First-principles data

crystal & case & theory & remark & ΔH_298K for the reaction [eV] \\
\hline
reaction Rh(CH2CHCH2)(CO)2(g) + 3 O3(g) → Rh(s) + 5/6 CH3CHCH2(g) + 5/2 CO2(g) + 3 O2(g) & - & CCSD(T) with measured sublimation enthalpies & - & -12.39 \\
reaction Co(iPr-amd)2(g) → Co(s) + HiPr-amd(g) + CH3CCH(g) + 2 CH3CN(g) + 1/2 C2H4(g) + 2 H2(g) & HiPr-amd: N,N'-diisopropylacetamidine, iPr-amd: N,N'-diisopropylacetamidinate & ωB97M(2) with measured sublimation enthalpies & the same calculation in ωB97M-V missed its lab check & 4.11 \\
reaction WO2Cl2(g) + 5/2 Si2H6(g) → WSi2(s) + SiCl2(g) + 2 SiO(g) + 15/2 H2(g) & - & ωB97M(2) with measured sublimation enthalpies and rev-vdW-DF2's formation energy of the solid & the same calculation in ωB97M-V missed its lab check & 1.36 \\
reaction 1/2 [CoCl2]2(g) + 3 SiH3N(CH3)2(g) → CoSi2(s) + 3 CH3NCH2(g) + SiCl2(g) + 6 H2(g) & - & ωB97M-V with measured sublimation enthalpies and rev-vdW-DF2's formation energy of the solid & this method missed its lab check & 2.15 \\
the reaction Ti(N(CH3)2)3Cp(g) + Al(CH3)3(g) → TiAl(s) + 15/4 C2H4(g) + 3 HCN(g) + 7/2 CH4(g) & - & ωB97M(2) with measured sublimation enthalpies and rev-vdW-DF2's formation energy of the solid & the same calculation in ωB97M-V missed its lab check & 4.83 \\
reaction 3 Rh(C2H4)2Cp(g) + 4/3 Si3H8(g) → Rh3Si4(s) + 3 CpH(g) + 6 C2H4(g) + 23/6 H2(g) & - & ωB97M(2) with measured sublimation enthalpies and rev-vdW-DF2's formation energy of the solid & the same calculation in ωB97M-V missed its lab check & -4.68 \\
reaction Co(CH2CHCH2)(CO)3(g) + 2 Al(CH3)2Cl(g) → CoAl(s) + Al(CH3)Cl2(g) + CH3CHCH2(g) + 3/2 C2H4(g) + 3 CO(g) + H2(g) & - & ωB97M(2) with measured sublimation enthalpies and rev-vdW-DF2's formation energy of the solid & the same calculation in ωB97M-V missed its lab check & 3.86 \\
the reaction 2 Rh(Me-amd)(CO)2(g) + 9 AlH3(N(CH3)3)(g) → Rh2Al9(s) + 2 CH3NC(CH3)NCH2(g) + 9 N(CH3)3(g) + 4 CO(g) + 29/2 H2(g) & Me-amd: N,N'-dimethylacetamidinate & ωB97M(2) with measured sublimation enthalpies and rev-vdW-DF2's formation energy of the solid & the same calculation in ωB97M-V missed its lab check & -0.33 \\